Relaxed structures from a DFT study of the ligand transfer F* + Ga(CH3)3 → CH3* + GaF(CH3)2, which hands CH3 to a top La atom (originally bonded to 9 F) on LaF3(0001)

They can include metastable forms and reference structures, such as a clean host or a free molecule. Learned potentials proposed many of the starting structures, and made any amorphous part.

A slab (3 C, 81 F, 1 Ga, 9 H and 27 La atoms), relaxed in r2SCAN+rVV10 with the first 24 atoms held:
121
Lattice="12.3864 0 0 6.1932 10.727 0 0 0 27.5" pbc="T T F"
F 9.851 0.834 6.003
F 6.738 0.966 6.004
F 1.99 1.778 6.003
F 3.66 4.408 6.004
F 12.938 4.535 6
F 8.18 5.353 6.004
F 9.845 7.982 6
F 6.738 8.114 6.003
F 14.376 8.937 6
F 10.323 3.577 6.57
F 16.513 7.152 6.57
F 10.322 10.725 6.57
F 0 0 7.025
F 6.193 3.575 7.03
F 12.386 7.151 7.018
La 8.314 2.275 7.205
La 4.007 2.389 7.205
La 12.455 2.486 7.204
La 14.505 5.848 7.205
La 10.198 5.968 7.205
La 6.259 6.062 7.205
La 8.312 9.424 7.204
La 16.392 9.543 7.204
La 12.455 9.638 7.205
F 8.258 -0.001 8.011
F 2.064 3.576 8.011
F 8.257 7.151 8.009
F 2.271 0.899 8.414
F 5.833 1.157 8.413
F 10.473 1.515 8.408
F 8.465 4.477 8.415
F 12.029 4.733 8.405
F 4.279 5.093 8.424
F 14.66 8.054 8.406
F 5.835 8.311 8.411
F 10.469 8.672 8.411
F 8.124 2.128 9.604
F 12.667 2.383 9.608
F 3.975 2.626 9.615
F 14.298 5.723 9.605
F 6.484 5.978 9.613
F 10.189 6.21 9.604
F 8.116 9.288 9.611
F 12.667 9.528 9.605
F 16.378 9.777 9.612
F 4.128 0.009 10.387
F 10.317 3.578 10.369
F 4.133 7.14 10.382
La 2.108 1.223 10.845
La 6.19 1.153 10.841
La 10.283 1.223 10.831
F 6.199 3.581 10.827
La 12.374 4.725 10.825
La 8.297 4.797 10.838
La 6.191 8.292 10.836
La 10.286 8.377 10.838
La 14.495 8.361 10.825
F -0.001 -0.001 10.886
La 4.095 4.783 10.861
F 12.386 7.154 10.891
F 14.44 3.586 11.281
F 8.263 7.159 11.283
F 14.455 10.72 11.273
F 4.273 2.156 12.089
F 12.093 2.421 12.066
F 8.415 2.639 12.064
F 10.432 5.695 12.057
F 5.907 5.964 12.088
F 14.628 6.199 12.058
F 16.633 9.235 12.075
F 12.091 9.573 12.062
F 8.438 9.784 12.075
F 10.109 0.883 13.24
F 6.583 1.154 13.237
F 1.91 1.543 13.256
F 3.894 4.477 13.294
F 12.698 4.796 13.257
F 8.108 5.114 13.268
F 10.159 8.061 13.273
F 6.575 8.298 13.259
F 14.275 8.603 13.262
F 4.123 0.042 13.694
F 10.317 3.556 13.665
F 4.153 7.126 13.727
La 14.523 6.007 14.441
La 4.058 2.305 14.532
La 8.372 2.368 14.469
La 12.315 2.477 14.471
La 10.281 5.83 14.46
La 6.186 6.082 14.505
La 16.462 9.425 14.467
La 8.383 9.558 14.473
La 12.306 9.642 14.461
F 12.382 0 14.611
F 6.191 3.6 14.647
F 12.368 7.159 14.713
F 14.413 3.618 15.085
F 8.294 7.163 15.1
F 14.458 10.702 15.081
F 5.73 0.968 15.629
F 2.466 0.86 15.665
F 10.392 1.737 15.657
F 8.753 4.385 15.656
F 11.828 4.516 15.676
F 4.156 5.32 15.699
F 14.937 7.989 15.674
F 5.679 8.161 15.668
F 10.385 8.996 15.688
H 7.035 5.054 17.104
H 5.026 2.441 17.225
H 3.251 2.708 17.288
H 6.408 6.702 17.438
C 4.221 3.007 17.702
Ga 4.474 4.97 17.727
C 6.339 5.645 17.712
H 14.416 5.691 18.053
H 15.476 7.109 18.113
C 15.381 6.064 18.412
H 4.202 2.643 18.734
H 6.742 5.577 18.727
H 15.338 6.028 19.503

A slab (3 C, 81 F, 1 Ga, 9 H and 27 La atoms), relaxed in r2SCAN+rVV10 with the first 24 atoms held:
121
Lattice="12.3864 0 0 6.1932 10.727 0 0 0 27.5" pbc="T T F"
F 9.851 0.834 6.003
F 6.738 0.966 6.004
F 1.99 1.778 6.003
F 3.66 4.408 6.004
F 12.938 4.535 6
F 8.18 5.353 6.004
F 9.845 7.982 6
F 6.738 8.114 6.003
F 14.376 8.937 6
F 10.323 3.577 6.57
F 16.513 7.152 6.57
F 10.322 10.725 6.57
F 0 0 7.025
F 6.193 3.575 7.03
F 12.386 7.151 7.018
La 8.314 2.275 7.205
La 4.007 2.389 7.205
La 12.455 2.486 7.204
La 14.505 5.848 7.205
La 10.198 5.968 7.205
La 6.259 6.062 7.205
La 8.312 9.424 7.204
La 16.392 9.543 7.204
La 12.455 9.638 7.205
F 8.26 0.001 8.017
F 2.064 3.573 8.019
F 8.255 7.153 8.018
F 2.283 0.902 8.41
F 5.838 1.149 8.415
F 10.46 1.525 8.41
F 8.473 4.479 8.412
F 12.028 4.721 8.412
F 4.269 5.098 8.407
F 14.667 8.059 8.405
F 5.837 8.299 8.414
F 10.461 8.672 8.411
F 8.101 2.151 9.612
F 12.659 2.343 9.605
F 4.01 2.635 9.606
F 14.288 5.731 9.596
F 6.47 5.935 9.611
F 10.196 6.213 9.604
F 8.091 9.314 9.616
F 12.67 9.514 9.603
F 16.404 9.792 9.611
F 4.134 0 10.361
F 10.319 3.577 10.37
F 4.128 7.149 10.353
La 6.189 1.149 10.847
La 2.109 1.2 10.835
La 10.29 1.225 10.841
La 12.378 4.725 10.839
La 4.093 4.796 10.829
La 8.299 4.784 10.841
La 6.176 8.295 10.846
La 10.284 8.372 10.837
La 14.494 8.354 10.83
F 6.191 3.575 10.931
F 12.384 7.153 10.925
F 6.194 10.723 10.975
F 2.06 3.569 11.257
F 8.254 7.159 11.275
F 14.455 10.722 11.288
F 14.643 6.167 12.04
F 4.215 2.099 12.067
F 12.102 2.466 12.06
F 8.436 2.594 12.077
F 10.414 5.689 12.056
F 5.896 6.02 12.075
F 16.588 9.236 12.07
F 12.097 9.595 12.054
F 8.489 9.758 12.082
F 3.921 4.461 13.233
F 8.088 5.091 13.243
F 10.241 0.895 13.257
F 6.503 1.191 13.276
F 1.872 1.457 13.267
F 12.686 4.819 13.271
F 10.23 8.059 13.275
F 6.519 8.397 13.274
F 14.231 8.524 13.251
F 4.151 0.026 13.717
F 10.294 3.564 13.669
F 4.148 7.145 13.679
La 14.57 5.998 14.449
La 12.313 9.577 14.443
La 4.058 2.316 14.459
La 8.357 2.385 14.482
La 12.281 2.465 14.468
La 10.277 5.833 14.463
La 6.139 6.052 14.489
La 16.505 9.412 14.479
La 8.393 9.582 14.489
F 6.18 3.573 14.577
F 0.016 0 14.786
F 12.38 7.135 14.788
F 14.454 10.691 14.915
F 14.42 3.585 15.03
F 8.277 7.176 15.043
F 8.69 4.44 15.646
F 4.175 5.324 15.632
F 2.572 0.886 15.681
F 5.712 0.962 15.728
F 10.348 1.765 15.674
F 11.792 4.474 15.683
F 14.953 8.011 15.667
F 5.661 8.074 15.692
F 10.39 8.967 15.688
H 6.88 3.69 17.246
H 5.108 3.67 17.29
H 8.619 0.913 17.444
H 13.985 10.081 17.568
C 6.011 3.252 17.745
Ga 6.039 1.271 17.824
C 7.803 0.383 17.943
H 10.622 10.022 18.148
H 3.528 0.813 18.191
C 4.455 0.328 18.502
H 6.024 3.623 18.775
H 8.073 0.323 19.002
H 4.47 0.304 19.595

A slab (1 C, 80 F, 3 H and 27 La atoms), relaxed in r2SCAN+rVV10 with the first 24 atoms held:
111
Lattice="12.3864 0 0 6.1932 10.727 0 0 0 27.5" pbc="T T F"
F 9.851 0.834 6.003
F 6.738 0.966 6.004
F 1.99 1.778 6.003
F 3.66 4.408 6.004
F 12.938 4.535 6
F 8.18 5.353 6.004
F 9.845 7.982 6
F 6.738 8.114 6.003
F 14.376 8.937 6
F 10.323 3.577 6.57
F 16.513 7.152 6.57
F 10.322 10.725 6.57
F 0 0 7.025
F 6.193 3.575 7.03
F 12.386 7.151 7.018
La 8.314 2.275 7.205
La 4.007 2.389 7.205
La 12.455 2.486 7.204
La 14.505 5.848 7.205
La 10.198 5.968 7.205
La 6.259 6.062 7.205
La 8.312 9.424 7.204
La 16.392 9.543 7.204
La 12.455 9.638 7.205
F 8.257 0 8.009
F 2.065 3.576 8.007
F 8.258 7.151 8.008
F 2.27 0.898 8.412
F 5.831 1.155 8.418
F 10.475 1.517 8.411
F 8.47 4.473 8.415
F 12.029 4.735 8.409
F 4.278 5.094 8.422
F 14.654 8.05 8.41
F 5.836 8.314 8.409
F 10.473 8.671 8.412
F 8.119 2.127 9.604
F 12.675 2.395 9.607
F 3.972 2.63 9.608
F 14.303 5.712 9.609
F 6.486 5.969 9.603
F 10.186 6.209 9.608
F 8.123 9.286 9.607
F 12.669 9.532 9.61
F 16.364 9.778 9.609
F 4.128 0.008 10.395
F 10.318 3.574 10.38
F 4.131 7.148 10.372
La 6.193 1.148 10.843
La 2.101 1.217 10.837
La 10.277 1.215 10.834
F 6.194 3.578 10.843
La 12.378 4.72 10.837
La 4.089 4.79 10.848
La 8.298 4.791 10.839
La 6.193 8.296 10.833
La 10.284 8.373 10.84
La 14.495 8.36 10.838
F 12.382 0.001 10.85
F 12.389 7.149 10.893
F 14.449 3.582 11.299
F 8.262 7.151 11.281
F 14.447 10.721 11.286
F 4.257 2.159 12.068
F 12.096 2.405 12.064
F 8.409 2.617 12.059
F 10.432 5.69 12.066
F 5.9 5.983 12.057
F 14.651 6.192 12.065
F 16.636 9.258 12.074
F 12.095 9.567 12.071
F 8.414 9.774 12.068
F 10.106 0.89 13.245
F 1.911 1.525 13.248
F 6.555 8.302 13.242
F 6.525 1.18 13.27
F 3.99 4.519 13.331
F 12.726 4.769 13.258
F 8.089 5.06 13.267
F 10.137 8.044 13.264
F 14.279 8.634 13.268
F 10.326 3.566 13.665
F 4.133 7.158 13.711
F 10.305 10.722 13.665
La 4.073 2.261 14.468
La 8.381 2.396 14.465
La 12.327 2.487 14.467
La 10.271 5.838 14.471
La 14.569 5.994 14.474
La 6.104 6.054 14.465
La 16.457 9.444 14.478
La 8.361 9.528 14.473
La 12.299 9.631 14.474
F 12.384 0.01 14.612
F 6.201 3.568 14.675
F 12.373 7.155 14.708
F 8.238 0.006 15.086
F 2.071 3.587 15.07
F 8.255 7.13 15.086
F 2.504 0.84 15.659
F 5.618 0.943 15.685
F 10.401 1.746 15.655
F 8.758 4.394 15.682
F 11.841 4.521 15.676
F 14.927 8.018 15.689
F 5.701 8.173 15.65
F 10.371 8.939 15.678
C 4.198 5.363 16.308
H 4.618 4.377 16.572
H 3.259 5.392 16.887
H 4.816 6.087 16.868

A molecule (2 C, 1 F, 1 Ga and 6 H atoms), relaxed in r2SCAN+rVV10:
10
pbc="F F F"
F 0.603 -0.229 -2.126
Ga 0.124 -0.049 -0.432
C -1.671 -0.713 -0.138
H -2.376 -0.099 -0.701
H -1.746 -1.73 -0.525
H -1.958 -0.706 0.912
C 1.537 0.763 0.614
H 2.422 0.125 0.573
H 1.807 1.722 0.169
H 1.258 0.917 1.654
